Calculated properties

At the RPBE level, Cl diffusion along the coincidence interface of Cu(111) with Al-terminated wurtzite AlN(0001) (near-coincidence 13:9 cell, rotated through 13.9°, AlN layer under -2.2% and -2.2% in-plane strain) (remark: the same calculation in r2SCAN missed its lab check; an idealized interface) shows a Cl interstitial/interstitialcy migration energy, [1̄01] direction of 0.61 eV and a Cl interstitial/interstitialcy migration energy, [12̄1] direction of 0.61 eV.